First-principles data

BaB2S4 (Cc), (010) surface, ending in S over Ba, from the bulk band edges by HSE => conduction band minimum below the vacuum level 2.5 eV
Ba3SrMo4O16 (P1), (011) surface, ending in 2 O over 2 O and BaSrMo2, from the bulk band edges by r²SCAN => conduction band minimum below the vacuum level 3.1 eV